W₂MoSi₅C₈ (R3m) by PET-OMAD-S (machine-learned potential) => bulk modulus 219 GPa
La₂Y₂Zn₃Ga (R3m) by DFT-PBEsol => bulk modulus 59 GPa
Fe₄Pd₂Pt₃ (Fmm2) by MACE-MPA-0 (machine-learned potential) => bulk modulus 187 GPa
La₃LuCr₄C₂Si₄ (Amm2) by PET-OMat-S (machine-learned potential) => bulk modulus 80 GPa
La6In2N (Fm-3m) by DFT-PBEsol => bulk modulus 42 GPa
SrIrCoSi₂ (I-4m2) by SevenNet-0 (machine-learned potential) => bulk modulus 87 GPa
Ta3WCo6 (P1) by EAM (force field) (remark: doubtful: it relaxed to a cell whose proportions differ from the given one's by over 8%) => bulk modulus 205 GPa
NaAgTeI₆ (R3) by r2SCAN+D3(BJ) => bulk modulus 14 GPa
LaGaAl₂O₆ (P-1) by MACE-MPA-0+D3(BJ) (machine-learned potential) => bulk modulus 128 GPa
Sr₂HgP₂ (Cmc2₁) by BEEF-vdW => bulk modulus 41 GPa
ScPtGa (P-62m) by DFT-PBEsol => bulk modulus 137 GPa
Ni₂Pd₂Cu (Cmcm) by DFT (r2SCAN) => bulk modulus 186 GPa